Simulation summary

| Compound | measured | Method | μn (directional avg., T = 300 K) [cm²/Vs] | Electron mobility (strain-plane average, 300 K) [cm²/Vs] | μe,⊥(300 K) along the strain-plane normal [cm²/Vs] | 300 K hole mobility μp, avg. over crystal directions [cm²/Vs] | Average hole mobility in the strained plane at room temperature [cm²/Vs] | Mobility of holes along the normal to the strained plane at room temperature [cm²/Vs] |
|---|---|---|---|---|---|---|---|---|
| zinc-blende cadmium(II) sulfide | electron mobility 20 cm²/(V s) (sphalerite); CdS (hexagonal, P63mc): hole mobility 50 cm²/(V s) (300 K, highest reported) | PBEsol on HSE06 bands with spin–orbit coupling | 384.4 | 384.4 | 384.4 | 29.28 | 29.28 | 29.28 |